DFT results

amorphous In2O3, In atom (bonded to 6 O; 3.53 Å from the defect) at an O vacancy (charge +2; the missing O was bonded to 3 In; nearest metals In at 2.2 Å, In at 2.4 Å, In at 2.6 Å, In at 3.0 Å and In at 3.4 Å) by LAK on r2SCAN geometries (remark: such values missed their lab check, which had only other elements; a learned potential made the glass) -> ¹¹⁵In nuclear quadrupole coupling constant (C_Q) -175 MHz
amorphous multicomponent oxide with In, Ga and Zn cations in a mole ratio of 10:1:1, In atom (bonded to 5 O; 3.38 Å from the defect) at interstitial H (charge -1; as a hydroxyl; nearest metals In at 2.6 Å, In at 2.6 Å, In at 2.8 Å, In at 2.9 Å and Zn at 2.9 Å) by r2SCAN (remark: such values missed their lab check, which had only other elements; a learned potential made the glass; metals trap two of the electrons, and in HSE06 such forms are almost never as stable as charge +1; includes a lasting rearrangement of the glass) -> ¹¹⁵In nuclear quadrupole coupling constant (C_Q) -138 MHz, asymmetry η_Q of the quadrupole coupling tensor 0.80